HSE06@PBE gives a two-dimensional structure of trigonal Sn2GeSe6 (P-31m) (3 monolayers) a calculated band gap of 0.90 eV. PBEsol gives a (110) thin film of W (~9 Å thick, outermost W replaced by Ta) a work function of 4.82 eV. LDA predicts that orthorhombic Si3CGe2 (Imm2) has a density of states within about 0.2 eV of the Fermi level of 0.083 states/eV per atom. TPSS gives carbon incorporated on the boron sublattice in orthorhombic V5B2Si (Fmmm) (substitution level 1/8) a density of states within about 0.4 eV of the Fermi level of 0.428 states/eV per atom. PBE predicts that oxygen incorporated on the nitrogen sublattice (next to 6 Hf) in rhombohedral Hf2Zr2N3 (R3m) (substitution level 1/12) (remark: doubtful: it includes the strain energy of another functional's geometry) has a substitution energy of -1.15 eV. PBE predicts that a (110) slab of tetragonal HfSnS4 (I4_1/a) (film thickness 8.8 Å) has a mean distance to the nearest neighbour of 2.436 Å, a distance between the film's outermost nuclei of 7.510 Å and a shortest distance between two atoms of 2.355 Å. HSE06@PBE predicts that a (100) slab of orthorhombic SnSi2Ge3 (Pmn2_1) (film thickness: 6.2 Å, termination: H) has an ionization potential of 5.10 eV. PBEsol gives a neutral In vacancy (site 2 of 2) in ScIn3N4 (P4/mmm) (under -3% of biaxial strain in the (001) plane, 32-atom cell) a mean outward shift of the defect site's first shell of neighbours of 0.116 Å and a largest shift of a host atom of 0.153 Å.